Task: estimate the hybrid DFT (HSE06) result for Ba2Zn2AsSbF2 (space group P4mm).
Answer: cell volume per atom 23.0 Å^3/atom

Q: What does DFT (r2SCAN) give for RuSn2 intermetallic (space group I4/mcm)?
A: The electronic density of states near the Fermi level (within about 0.2 eV) is 0.596 states/eV per atom.

Task: estimate the DFT (r2SCAN) result for Pb3SiO8 (space group Immm).
Answer: formation energy per atom -1.31 eV/atom

Task: estimate the r2SCAN+D3(BJ) result for rubidium silver fluoride (RbAgF5) (space group C2/m).
Answer: electronic density of states near the Fermi level (within about 0.2 eV) 0.073 states/eV per atom

Task: estimate the DFT (r2SCAN) result for potassium vanadium chloride (KVCl3) (space group P63/mmc) (remark: not the ground state; without LO-TO splitting).
Answer: highest-frequency Γ mode without LO–TO splitting 342 cm⁻¹

Q: What does PET-OMat-S (machine-learned potential) give for ordered Ba0.125Sr0.875Ge2 (space group Pm) (remark: without LO-TO splitting)?
A: The highest-frequency Γ mode without LO–TO splitting is 270 cm⁻¹.

Task: estimate the SCAN+rVV10 result for Zn2PtAg intermetallic (space group P4/mmm).
Answer: formation energy per atom -0.32 eV/atom

Task: estimate the MS0 result for ordered Sn0.25Ge0.25Si0.5O2 (space group Immm).
Answer: theoretical energy gap 3.24 eV

Task: estimate the DFT (r2SCAN) result for LiScAlBiO6 (space group R3) (-1.5% uniaxial strain along [1-100]) (remark: without LO-TO splitting).
Answer: highest-frequency Γ mode without LO–TO splitting 691 cm⁻¹

Task: estimate the BLYP result for Hf2Zr2CN3 (space group P4mm).
Answer: cell volume per atom 12.6 Å^3/atom

Q: What does hybrid DFT (HSE06) give for FeCoB2 (space group Imm2) (on the lattice of FeRuB2) (remark: doubtful; without LO-TO splitting)?
A: The highest-frequency Γ mode without LO–TO splitting is 768 cm⁻¹.

Q: What does DFT (r2SCAN) give for hafnium zirconium nitride (Hf2ZrN) (space group Cmmm) (+2.4% uniaxial strain along [010], other dimensions held)?
A: The average distance from each atom to its closest neighbor is 2.244 Å, the min. N–1NN distance is 2.182 Å and the first-shell N bond distance (max.) is 2.430 Å.